Q: What does LDA give for LaNi₂Pt₂Ga₆ [Amm2] (remark: doubtful: it includes the strain energy of another functional's geometry)?
A: The mixing enthalpy with respect to P6̄m2 LaPt₄Ga₆ and P6̄m2 LaNi₄Ga₆ is -3.080 meV/atom.